Al(C$_2$H$_5$)Cl$_2$ adsorbed on Al/Cu-terminated θ-CuAl$_2$(101) was studied in detailed balance with unit sticking on optB88-vdW//rev-vdW-DF2 (remark: the same calculation in rev-vdW-DF2 missed its lab check on binding energies), where its desorption rate constant at 200 °C, log10(k/s⁻¹) equals 1.5, its desorption rate constant at 300 °C, log10(k/s⁻¹) equals 4.2 and its desorption rate constant at 400 °C, log10(k/s⁻¹) equals 6.1.
Within detailed balance with unit sticking on rev-vdW-DF2, CH$_3$CHCHN(CH$_3$)CH$_3$ adsorbed on the Al-terminated Ni$_2$Al$_3$(10-11) surface (remark: this method missed its lab check on binding energies) is found to have a desorption rate constant at 200 °C, log10(k/s⁻¹) of -3.5, a desorption rate constant at 300 °C, log10(k/s⁻¹) of 0.5 and a desorption rate constant at 400 °C, log10(k/s⁻¹) of 3.3.